DFT results

Formula; Space group; Theory; Magnetization M [Bohr magnetons per atom]
LiCrSe; P4/nmm; r2SCAN meta-GGA; 0.0